B interstitial at a (011) twin boundary in C54-phase TiSi2, 0.88 solute atoms nm⁻², cell setting with a shortest and c longest by r2SCAN (remark: not checked against measurements) -> segregation energy relative to the equivalent site in bulk TiSi2 (negative if bound), most stable site -0.09 eV